AlH3F/Rh(111) by rev-vdW-DF2 → net atoms-in-molecules (AIM) charge of the adsorbate 0.72 e, ΔΦ_ads at an area of 1.01 nm² per adsorbate 0.38 eV, highest harmonic wavenumber of the adsorbate 1847 1/cm
Ti(NEt2)4 adsorbed on hydroxylated α-Al2O3(0001), with 15.3 bridging OH per nm², associative (non-dissociative) adsorption at 0.73 nm⁻² by r2SCAN+rVV10 → net QTAIM charge of the adsorbate 0.01 e, vacuum level shift upon adsorption -0.08 eV
AlMe3 adsorbed on fluorinated bixbyite In2O3(111), with 10.1 F per nm², coverage 0.56 per nm², intact by r2SCAN+rVV10 (remark: partly dissociated, with a bond stretched by over 18%; one of several forms of this termination; at best metastable, as a reacted form is lower in r2SCAN+rVV10) → net QTAIM charge of the adsorbate 0.47 e, vacuum level shift upon adsorption -0.48 eV
Ir(acac)(CO) on Ir(211), acac: acetylacetonate by rev-vdW-DF2 → net atoms-in-molecules (AIM) charge of the adsorbate -0.33 e, ΔΦ_ads at an area of 1.82 nm² per adsorbate -0.37 eV, highest harmonic wavenumber of the adsorbate 3071 1/cm
pyrrole adsorbed on Si(100)-(2×1), with one OH and one H on each dimer, and every OH on the same side of the row, associative (non-dissociative) adsorption at 0.85 nm⁻² by r2SCAN+rVV10 → net QTAIM charge of the adsorbate 0.02 e, vacuum level shift upon adsorption 0.16 eV
SiH3SiHSiH3(ads) on Si-terminated t-MoSi2(112) (Mo precoverage = 19.4 nm⁻²), periodic surface cell of 1.24 square nanometres by rev-vdW-DF2 (remark: the surface itself rearranges; a bond is so stretched that an adsorbate may be little more than its pieces; the layer rearranges into a lower form than its reference; an adsorbed state may be short-lived) → net atoms-in-molecules (AIM) charge of the adsorbate -1.22 e, change in work function due to adsorption 0.34 eV, highest harmonic wavenumber of the adsorbate 2121 1/cm
aniline adsorbed on AlN(0001), with NH2 on three in four of the top Al atoms and NH3 on the rest, coverage 1.00 per nm², intact by r2SCAN+rVV10 (remark: the slab has an unscreened polarization field) → net QTAIM charge of the adsorbate 0.01 e, vacuum level shift upon adsorption 0.62 eV
N2H4 adsorbed on the Mo(110) surface precovered with 3.6 × 10^14 Br atoms/cm², periodic surface cell of 1.12 square nanometres by rev-vdW-DF2 → net atoms-in-molecules (AIM) charge of the adsorbate 0.07 e, change in work function due to adsorption -0.73 eV, highest harmonic wavenumber of the adsorbate 3340 1/cm
adsorbed NH2NH on Ru(0001) (cyclopentadienyl precoverage 1.3 nm⁻²), periodic surface cell of 1.59 square nanometres by rev-vdW-DF2 → net atoms-in-molecules (AIM) charge of the adsorbate -0.31 e, change in work function due to adsorption -0.48 eV, highest harmonic wavenumber of the adsorbate 3348 1/cm
CHF3 on trimethylsilylated α-cristobalite SiO2(101) (2.4 OSiMe3 and 2.4 OH per nm²), associative (non-dissociative) adsorption at 0.61 nm⁻² by r2SCAN+rVV10 (remark: one of several forms of this termination) → net QTAIM charge of the adsorbate -0.03 e, vacuum level shift upon adsorption 0.14 eV
HexSH adsorbed on Si0.5Ge0.5(100)-(2×1), with one H on each dimer atom, associative (non-dissociative) adsorption at 0.82 nm⁻² by r2SCAN+rVV10 (remark: one random arrangement of the alloy) → net QTAIM charge of the adsorbate -0.02 e, vacuum level shift upon adsorption -0.14 eV
CCCHCHCHO/Cu(111) by rev-vdW-DF2 → net atoms-in-molecules (AIM) charge of the adsorbate -0.79 e, ΔΦ_ads at an area of 0.9 nm² per adsorbate -0.78 eV, highest harmonic wavenumber of the adsorbate 3099 1/cm
NF3 adsorbed on fluorinated monoclinic HfO2(001) with 7.6 bridging F per nm², associative (non-dissociative) adsorption at 0.95 nm⁻² by r2SCAN+rVV10 (remark: one of several forms of this termination; the surface is metastable, as it has a lower form; at best metastable, as a reacted form is lower in r2SCAN+rVV10) → net QTAIM charge of the adsorbate 0.02 e, vacuum level shift upon adsorption -0.28 eV
SiH on MnP-type RhSi(011), Si-terminated, in the b < a < c axis setting by rev-vdW-DF2 → net atoms-in-molecules (AIM) charge of the adsorbate 0.41 e, ΔΦ_ads at an area of 1.58 nm² per adsorbate -0.10 eV, highest harmonic wavenumber of the adsorbate 2069 1/cm
Al(CH3CH(CH2)CH3)(Me-amd) adsorbed on Al/Ni-terminated NiAl(110), Me-amd: N,N'-dimethylacetamidinate by rev-vdW-DF2 → net atoms-in-molecules (AIM) charge of the adsorbate 0.45 e, ΔΦ_ads at an area of 1.64 nm² per adsorbate -0.92 eV, highest harmonic wavenumber of the adsorbate 3045 1/cm
NiCp2 adsorbed on bare W(110), associative (non-dissociative) adsorption at 0.88 nm⁻² by r2SCAN+rVV10 (remark: partly dissociated, with a bond stretched by over 18%) → net QTAIM charge of the adsorbate -2.14 e, adsorbate-induced work function change -1.24 eV, adsorbate magnetic moment, Hirshfeld spin analysis, magnitude 0.00 μB